When C$_{12}$H$_{14}$N$_4$O$_2$ (space group P2$_1$/c, no. 14) is calculated with r2SCAN+D3(BJ) (remark: doubtful), the direction-averaged hole mass m$_h$ (harmonic mean) is 6.721 m_0. When MoCoNi$_2$Si$_5$ (space group Imm2, no. 44) (ε$_{biax}$ = +1% in the (100) plane) is calculated with DFT-PBEsol, the cell volume per atom is 13.4 Å3/atom.